At the DFT-r2SCAN level, SrCuGa2Sn (Imm2) shows an electron-phonon coupling constant λ of 0.508 and an electrons' mean free path at 300 K of 8.112 nm.